Computed values

Task: estimate the r2SCAN on HSE06 geometries result for the S<sub>N</sub>-V<sub>Al</sub> complex in 2H-aluminum nitride (charge +1, spin 3/2, about Cs symmetry, nucleus: Al with 4 N at 1.88 to 1.90 Å, 1.9 Å from the atom with the most spin, mean of 2 alike) (remark: the ground state is unsure).
Answer: ²⁷Al quadrupolar coupling constant 4.26 MHz and spin density integrated over the atom's Voronoi cell 0.001 electrons

Task: estimate the PBEsol on HSE06 geometries result for Mn<sub>Al</sub> in α-aluminum oxide (charge -1, spin 5/2, about C3 symmetry, nucleus: Al with 6 O at 1.81 to 1.98 Å, 3.63 Å from the atom with the most spin, mean of 3 alike).
Answer: ²⁷Al quadrupolar coupling constant -4.00 MHz and spin density integrated over the atom's Voronoi cell 0.003 electrons